Simulation summary

According to DFT (r2SCAN), In substituting for Pt in WPt2 (space group Immm) (10% In) has a density of states within about 0.4 eV of the Fermi level of 0.527 states/eV per atom. At the hybrid DFT (HSE06) level, the (100) surface of Cd4HgS4Te (space group Imm2) (8.5 Å film) shows an ionization potential of 5.74 eV. According to EAM (force field), PdPt5Cu4 (space group P2/m) has a bulk modulus of 185 GPa. At the MACE-MPA-0 (machine-learned potential) level, a neutral Cr-site vacancy (8-fold site) in RuCr8 (space group I4/mmm, No. 139) (Ru-rich case, periodic cell with 27 atoms) shows a formation energy of 2.86 eV. At the DFT (PBEsol) level, WNb3 (space group R-3m, No. 166) shows a density of states within about 0.4 eV of the Fermi level of 1.118 states/eV per atom. At the PBEsol+SOC level, the (10-10) surface of Y3MnAl3Si2 (space group P-62m) (5.9 Å film) (remark: not the ground state) shows a work function of 3.30 eV. In the lab, undoped SnMnAg2S4 (monoclinic) shows a band gap of 2.0 eV. According to HSE12s, Sb substituting for Sn in SnMnAg2S4 (space group I-4, No. 82) (1-in-4 replacement) has a calculated widest gap near the Fermi level of 0.599 eV, a calculated gap between filled and empty levels of 0.374 eV, a net spin moment of the cell of 1 μB and a largest spin moment on one atom of 4.506 μB. According to DFT (PBEsol), the (11-20) surface plane of lanthanum platinum bismuthide (LaPtBi) (space group P6_3mc, No. 186) (9.4 Å thick film) has a surface energy of 0.97 J/m².